Relaxed structures from a DFT study of Rh2Si (Pnma); Co2Si-type structure, axes b < a < c, in tension along [100]

They can include metastable forms, forms that only their symmetry keeps from distorting, and reference structures, such as a clean host or a free molecule. Many lattices were held, and may come from another functional.

The crystal (Rh2Si), relaxed in r2SCAN with its tensile strain held at 1% and its other strains free:
{"group": "Pnma", "cell": {"a": 5.519, "b": 3.912, "c": 7.325}, "sites": [["Rh", "4c", 0.0272, 0.25, 0.8061], ["Rh", "4c", 0.1571, 0.25, 0.4305], ["Si", "4c", 0.2266, 0.25, 0.1075]]}

The crystal (Rh2Si), relaxed in r2SCAN with its tensile strain held at 2.5% and its other strains free:
{"group": "Pnma", "cell": {"a": 5.601, "b": 3.897, "c": 7.277}, "sites": [["Rh", "4c", 0.028, 0.25, 0.1911], ["Rh", "4c", 0.1551, 0.25, 0.569], ["Si", "4c", 0.2305, 0.25, 0.8911]]}

The crystal (Rh2Si), relaxed in r2SCAN with its tensile strain held at 5% and its other strains free:
{"group": "Pnma", "cell": {"a": 5.738, "b": 3.869, "c": 7.201}, "sites": [["Rh", "4c", 0.0289, 0.25, 0.6857], ["Rh", "4c", 0.1519, 0.25, 0.0681], ["Si", "4c", 0.2366, 0.25, 0.3888]]}

The crystal (Rh2Si), relaxed in r2SCAN with its tensile strain held at 7.5% and its other strains free:
{"group": "Pnma", "cell": {"a": 5.874, "b": 3.84, "c": 7.133}, "sites": [["Rh", "4c", 0.0294, 0.25, 0.3201], ["Rh", "4c", 0.1491, 0.25, 0.9327], ["Si", "4c", 0.2423, 0.25, 0.6135]]}

The crystal (Rh2Si), relaxed in r2SCAN with its tensile strain held at 10% and its other strains free:
{"group": "Pnma", "cell": {"a": 6.011, "b": 3.807, "c": 7.074}, "sites": [["Rh", "4c", 0.0301, 0.25, 0.6744], ["Rh", "4c", 0.147, 0.25, 0.0663], ["Si", "4c", 0.2474, 0.25, 0.3842]]}

The crystal (Rh2Si), relaxed in r2SCAN with its tensile strain held at 12.5% and its other strains free:
{"group": "Pnma", "cell": {"a": 6.147, "b": 3.772, "c": 7.024}, "sites": [["Rh", "4c", 0.0326, 0.25, 0.8297], ["Rh", "4c", 0.1455, 0.25, 0.4349], ["Si", "4c", 0.248, 0.75, 0.6185]]}

The crystal (Rh2Si), relaxed in r2SCAN with its tensile strain held at 15% and its other strains free:
{"group": "Pnma", "cell": {"a": 6.284, "b": 3.739, "c": 6.978}, "sites": [["Rh", "4c", 0.0371, 0.25, 0.6675], ["Rh", "4c", 0.1441, 0.25, 0.0641], ["Si", "4c", 0.2433, 0.75, 0.8788]]}

The crystal (Rh2Si), relaxed in r2SCAN with its tensile strain held at 17.5% and its other strains free:
{"group": "Pnma", "cell": {"a": 6.421, "b": 3.711, "c": 6.932}, "sites": [["Rh", "4c", 0.043, 0.25, 0.8342], ["Rh", "4c", 0.1424, 0.25, 0.4361], ["Si", "4c", 0.2387, 0.75, 0.6232]]}

The crystal (Rh2Si), relaxed in r2SCAN with its tensile strain held at 20% and its other strains free:
{"group": "Pnma", "cell": {"a": 6.557, "b": 3.689, "c": 6.883}, "sites": [["Rh", "4c", 0.0518, 0.25, 0.8352], ["Rh", "4c", 0.1395, 0.25, 0.435], ["Si", "4c", 0.2333, 0.75, 0.6249]]}

The crystal (Rh2Si), relaxed in r2SCAN with its tensile strain held at 22.5% and its other strains free:
{"group": "Pnma", "cell": {"a": 6.694, "b": 3.674, "c": 6.833}, "sites": [["Rh", "4c", 0.0614, 0.25, 0.164], ["Rh", "4c", 0.1358, 0.25, 0.5675], ["Si", "4c", 0.2278, 0.75, 0.3743]]}

The crystal (Rh2Si), relaxed in r2SCAN with its tensile strain held at 18.75% and its other strains free:
{"group": "Pnma", "cell": {"a": 6.489, "b": 3.699, "c": 6.908}, "sites": [["Rh", "4c", 0.0473, 0.25, 0.6654], ["Rh", "4c", 0.1411, 0.25, 0.0643], ["Si", "4c", 0.236, 0.75, 0.8758]]}

The crystal (Rh2Si), relaxed in PBEsol with its tensile strain held at 1% and its other strains free:
{"group": "Pnma", "cell": {"a": 5.411, "b": 3.914, "c": 7.367}, "sites": [["Rh", "4c", 0.0269, 0.75, 0.1994], ["Rh", "4c", 0.1609, 0.75, 0.5694], ["Si", "4c", 0.2196, 0.75, 0.8944]]}

The crystal (Rh2Si), relaxed in PBEsol with its tensile strain held at 2.5% and its other strains free:
{"group": "Pnma", "cell": {"a": 5.491, "b": 3.899, "c": 7.32}, "sites": [["Rh", "4c", 0.0276, 0.25, 0.6971], ["Rh", "4c", 0.1592, 0.25, 0.0689], ["Si", "4c", 0.2238, 0.25, 0.3929]]}

The crystal (Rh2Si), relaxed in PBEsol with its tensile strain held at 5% and its other strains free:
{"group": "Pnma", "cell": {"a": 5.625, "b": 3.871, "c": 7.245}, "sites": [["Rh", "4c", 0.0288, 0.75, 0.6925], ["Rh", "4c", 0.156, 0.75, 0.0679], ["Si", "4c", 0.2305, 0.75, 0.3904]]}

The crystal (Rh2Si), relaxed in PBEsol with its tensile strain held at 7.5% and its other strains free:
{"group": "Pnma", "cell": {"a": 5.759, "b": 3.843, "c": 7.174}, "sites": [["Rh", "4c", 0.0295, 0.25, 0.687], ["Rh", "4c", 0.1527, 0.25, 0.067], ["Si", "4c", 0.2367, 0.25, 0.388]]}

The crystal (Rh2Si), relaxed in PBEsol with its tensile strain held at 10% and its other strains free:
{"group": "Pnma", "cell": {"a": 5.893, "b": 3.811, "c": 7.109}, "sites": [["Rh", "4c", 0.0299, 0.25, 0.681], ["Rh", "4c", 0.1497, 0.25, 0.0661], ["Si", "4c", 0.2424, 0.25, 0.3854]]}

The crystal (Rh2Si), relaxed in PBEsol with its tensile strain held at 12.5% and its other strains free:
{"group": "Pnma", "cell": {"a": 6.027, "b": 3.776, "c": 7.054}, "sites": [["Rh", "4c", 0.0305, 0.25, 0.1755], ["Rh", "4c", 0.1475, 0.25, 0.5651], ["Si", "4c", 0.2475, 0.25, 0.8828]]}

The crystal (Rh2Si), relaxed in PBEsol with its tensile strain held at 15% and its other strains free:
{"group": "Pnma", "cell": {"a": 6.161, "b": 3.74, "c": 7.008}, "sites": [["Rh", "4c", 0.0324, 0.75, 0.6712], ["Rh", "4c", 0.1457, 0.75, 0.0641], ["Si", "4c", 0.2483, 0.25, 0.8802]]}

The crystal (Rh2Si), relaxed in PBEsol with its tensile strain held at 17.5% and its other strains free:
{"group": "Pnma", "cell": {"a": 6.295, "b": 3.702, "c": 6.97}, "sites": [["Rh", "4c", 0.0355, 0.25, 0.1683], ["Rh", "4c", 0.1441, 0.25, 0.5633], ["Si", "4c", 0.2446, 0.75, 0.3778]]}

The crystal (Rh2Si), relaxed in PBEsol with its tensile strain held at 20% and its other strains free:
{"group": "Pnma", "cell": {"a": 6.429, "b": 3.666, "c": 6.936}, "sites": [["Rh", "4c", 0.0396, 0.75, 0.1664], ["Rh", "4c", 0.1421, 0.75, 0.5632], ["Si", "4c", 0.2416, 0.25, 0.3758]]}

The crystal (Rh2Si), relaxed in PBEsol with its tensile strain held at 25% and its other strains free:
{"group": "Pnma", "cell": {"a": 6.696, "b": 3.595, "c": 6.873}, "sites": [["Rh", "4c", 0.0536, 0.25, 0.6652], ["Rh", "4c", 0.1355, 0.25, 0.0661], ["Si", "4c", 0.2363, 0.75, 0.8736]]}

The crystal (Rh2Si), relaxed in PBEsol with its tensile strain held at 22.5% and its other strains free:
{"group": "Pnma", "cell": {"a": 6.562, "b": 3.631, "c": 6.904}, "sites": [["Rh", "4c", 0.0459, 0.25, 0.8344], ["Rh", "4c", 0.1394, 0.25, 0.436], ["Si", "4c", 0.2388, 0.75, 0.6255]]}

The crystal (Rh2Si), relaxed in PBEsol with its tensile strain held at 21.25% and its other strains free:
{"group": "Pnma", "cell": {"a": 6.496, "b": 3.648, "c": 6.92}, "sites": [["Rh", "4c", 0.0426, 0.25, 0.666], ["Rh", "4c", 0.1409, 0.25, 0.0635], ["Si", "4c", 0.2402, 0.75, 0.8751]]}

The crystal (Rh2Si), relaxed in PBEsol with its tensile strain held at 24.37% and its other strains free:
{"group": "Pnma", "cell": {"a": 6.663, "b": 3.603, "c": 6.881}, "sites": [["Rh", "4c", 0.0512, 0.25, 0.6652], ["Rh", "4c", 0.1366, 0.25, 0.0654], ["Si", "4c", 0.237, 0.75, 0.8738]]}

The crystal (Rh2Si), relaxed in PBEsol with its tensile strain held at 23.75% and its other strains free:
{"group": "Pnma", "cell": {"a": 6.629, "b": 3.614, "c": 6.887}, "sites": [["Rh", "4c", 0.0499, 0.75, 0.1654], ["Rh", "4c", 0.1375, 0.75, 0.5651], ["Si", "4c", 0.2372, 0.25, 0.374]]}

The crystal (Rh2Si), relaxed in PBEsol with its tensile strain held at 23.17% and its other strains free:
{"group": "Pnma", "cell": {"a": 6.598, "b": 3.621, "c": 6.896}, "sites": [["Rh", "4c", 0.048, 0.25, 0.1655], ["Rh", "4c", 0.1384, 0.25, 0.5646], ["Si", "4c", 0.2379, 0.75, 0.3741]]}

The crystal (Rh2Si), relaxed in RPBE with its tensile strain held at 1% and its other strains free:
{"group": "Pnma", "cell": {"a": 5.587, "b": 3.965, "c": 7.414}, "sites": [["Rh", "4c", 0.0263, 0.25, 0.6937], ["Rh", "4c", 0.157, 0.25, 0.07], ["Si", "4c", 0.2264, 0.25, 0.3929]]}

The crystal (Rh2Si), relaxed in RPBE with its tensile strain held at 2.5% and its other strains free:
{"group": "Pnma", "cell": {"a": 5.67, "b": 3.949, "c": 7.366}, "sites": [["Rh", "4c", 0.0271, 0.25, 0.6909], ["Rh", "4c", 0.1551, 0.25, 0.0694], ["Si", "4c", 0.2304, 0.25, 0.3915]]}

The crystal (Rh2Si), relaxed in RPBE with its tensile strain held at 5% and its other strains free:
{"group": "Pnma", "cell": {"a": 5.808, "b": 3.92, "c": 7.29}, "sites": [["Rh", "4c", 0.028, 0.25, 0.6857], ["Rh", "4c", 0.152, 0.25, 0.0685], ["Si", "4c", 0.2366, 0.25, 0.3892]]}

The crystal (Rh2Si), relaxed in RPBE with its tensile strain held at 7.5% and its other strains free:
{"group": "Pnma", "cell": {"a": 5.946, "b": 3.89, "c": 7.222}, "sites": [["Rh", "4c", 0.0284, 0.25, 0.8202], ["Rh", "4c", 0.1492, 0.25, 0.4323], ["Si", "4c", 0.2423, 0.25, 0.113]]}

The crystal (Rh2Si), relaxed in RPBE with its tensile strain held at 10% and its other strains free:
{"group": "Pnma", "cell": {"a": 6.085, "b": 3.857, "c": 7.162}, "sites": [["Rh", "4c", 0.0292, 0.25, 0.8255], ["Rh", "4c", 0.1472, 0.25, 0.4332], ["Si", "4c", 0.2474, 0.25, 0.1152]]}

The crystal (Rh2Si), relaxed in RPBE with its tensile strain held at 12.5% and its other strains free:
{"group": "Pnma", "cell": {"a": 6.223, "b": 3.82, "c": 7.113}, "sites": [["Rh", "4c", 0.0313, 0.25, 0.8295], ["Rh", "4c", 0.1458, 0.25, 0.4345], ["Si", "4c", 0.2481, 0.75, 0.6179]]}

The crystal (Rh2Si), relaxed in RPBE with its tensile strain held at 15% and its other strains free:
{"group": "Pnma", "cell": {"a": 6.361, "b": 3.784, "c": 7.069}, "sites": [["Rh", "4c", 0.0354, 0.25, 0.6676], ["Rh", "4c", 0.1444, 0.25, 0.0644], ["Si", "4c", 0.2437, 0.75, 0.8793]]}

The crystal (Rh2Si), relaxed in RPBE with its tensile strain held at 17.5% and its other strains free:
{"group": "Pnma", "cell": {"a": 6.499, "b": 3.753, "c": 7.027}, "sites": [["Rh", "4c", 0.0409, 0.25, 0.6658], ["Rh", "4c", 0.1429, 0.25, 0.064], ["Si", "4c", 0.2393, 0.75, 0.8771]]}

The crystal (Rh2Si), relaxed in RPBE with its tensile strain held at 22.5% and its other strains free:
{"group": "Pnma", "cell": {"a": 6.776, "b": 3.706, "c": 6.937}, "sites": [["Rh", "4c", 0.0583, 0.25, 0.8358], ["Rh", "4c", 0.1365, 0.25, 0.4328], ["Si", "4c", 0.2296, 0.75, 0.6256]]}

The crystal (Rh2Si), relaxed in RPBE with its tensile strain held at 21.25% and its other strains free:
{"group": "Pnma", "cell": {"a": 6.707, "b": 3.715, "c": 6.96}, "sites": [["Rh", "4c", 0.0535, 0.25, 0.8355], ["Rh", "4c", 0.1384, 0.25, 0.4342], ["Si", "4c", 0.2322, 0.75, 0.6252]]}

The crystal (Rh2Si), relaxed in RPBE with its tensile strain held at 20% and its other strains free:
{"group": "Pnma", "cell": {"a": 6.638, "b": 3.726, "c": 6.983}, "sites": [["Rh", "4c", 0.0487, 0.25, 0.8351], ["Rh", "4c", 0.1403, 0.25, 0.4352], ["Si", "4c", 0.2346, 0.75, 0.6246]]}

The crystal (Rh2Si), relaxed in RPBE with its tensile strain held at 18.75% and its other strains free:
{"group": "Pnma", "cell": {"a": 6.569, "b": 3.739, "c": 7.005}, "sites": [["Rh", "4c", 0.0445, 0.25, 0.8346], ["Rh", "4c", 0.1417, 0.25, 0.4358], ["Si", "4c", 0.2371, 0.75, 0.6238]]}
